Ca3FeScSi3O12 (Ia-3)
functional: r2SCAN+U
Bader partial charge averaged over Ca sites: 1.62 e
Bader partial charge averaged over Fe sites: 2.00 e
Bader partial charge averaged over Sc sites: 2.14 e
Bader partial charge averaged over Si sites: 3.30 e
Bader partial charge averaged over O sites: -1.57 e

Cu2NiSe3 (Cc)
functional: r2SCAN meta-GGA
volume per atom: 20 Å³/atom